{"formula": "Cd3SeTe3Zn", "sg": "R3m, no. 160", "xc": "PBE", "mean electron mass [m_e]": 0.05}
{"formula": "Ba2CaO12SrZr4", "sg": "I4/mmm, no. 139", "xc": "r²SCAN", "mean electron mass [m_e]": 0.52}
{"formula": "AsFPt", "sg": "P3m1, no. 156", "xc": "LDA", "mean electron mass [m_e]": 0.77}
{"formula": "Sb2OTe2", "sg": "C2/m", "case": "sheet, 1 layer", "xc": "PBEsol+D3(BJ)", "mean electron mass [m_e]": 0.78}
{"formula": "CGe2OS", "sg": "Cc, no. 9", "xc": "LAK", "mean electron mass [m_e]": 0.36}
{"formula": "Na2NbO6Ta", "sg": "R3, no. 146", "xc": "PBE", "mean electron mass [m_e]": 0.63}
{"formula": "ordered Ba0.5Sr0.5F2", "sg": "Pmn2_1, no. 31", "xc": "PBE", "mean electron mass [m_e]": 0.48}
{"formula": "Al2As3Ga4P2Sb", "sg": "Cm, no. 8", "xc": "r²SCAN", "mean electron mass [m_e]": 0.16}